Formula; Symmetry; Case; Method; Remark; Result
α-alumina; R-3c, No. 167; Ni interstitial, charge state -1, total spin 1/2, approximate point group C1; DD-PBE0 on HSE06 geometries; this charge is never the stable one; "combined contribution of all aluminum atoms to the net spin magnetisation 0.29 electrons; combined contribution of all nickel atoms to the net spin magnetisation 0.22 electrons; combined contribution of all oxygen atoms to the net spin magnetisation 0.49 electrons"
2H-aluminum nitride; -; Zr–S complex (Zr_Al–S_N), charge state -1, total spin 1/2, approximate point group C1; HSE; the ground state is unsure; "combined contribution of all aluminum atoms to the net spin magnetisation 0.25 electrons; combined contribution of all nitrogen atoms to the net spin magnetisation 0.20 electrons; combined contribution of all sulfur atoms to the net spin magnetisation 0.06 electrons; combined contribution of all zirconium atoms to the net spin magnetisation 0.49 electrons"